First-principles data

Within BEEF-vdW, ordered AlP0.6Sb0.4 (R3m, no. 160) is found to have a calculated band gap of 0.40 eV.